DFT results

Q: What does HSE06 give for a (0001)-oriented BiNiTeO<sub>6</sub> surface (#163) (terminated by half a layer of Bi over 3 O, from the bulk band edges)?
A: The electron affinity is 3.9 eV.